Calculated properties

GGA-PBEsol gives a neutral Se-site vacancy (4-fold site) in CsGaSe2 (#5) (32-atom host supercell, chemical potentials taken from the elemental phases) a formation energy of 2.2 eV.